Na3SmBr6 [#148] was studied in DFT (PBEsol), where its net magnetic moment μ equals 0.50 μB/atom.